Simulation summary

Formula	System	Method	Remark	Result
Σ3 (112)[1-10] symmetric tilt grain boundary in rock-salt ZrN	-	PBEsol	not checked against measurements	grain boundary energy 2.431 J/m²
the reaction MoO2(NH3)Br* → MoO2(NH2)Br* + H* on Mo/N-terminated β-Mo2N(001)	-	harmonic transition-state theory on RPBE//rev-vdW-DF2	-	log10 of the forward rate constant in s⁻¹ (200 °C) 5.7; log10 of the forward rate constant in s⁻¹ (300 °C) 6.8; log10 of the forward rate constant in s⁻¹ (400 °C) 7.6; log10 of the backward rate constant in s⁻¹ (300 °C, per site at unit coverages) -0.8
perovskite-type TbScO3	fully relaxed, space group Pnma	PBEsol	not checked against measurements	lowest zone-center optical phonon (20-atom cell, no LO-TO splitting) 78 cm-1; highest zone-center optical phonon (20-atom cell, no LO-TO splitting) 660 cm-1
ligand-transfer intermediate in the gas-phase reaction MoCl4 + Al(CH3)3 → Mo(CH3)Cl3 + Al(CH3)2Cl	triplet, both the breaking and the forming bonds present	ωB97X-D3(BJ) (ωB97X-V for some structures)	-	entropy at 298 K and 1 bar relative to the separated reactants -185.0 J/(mol K)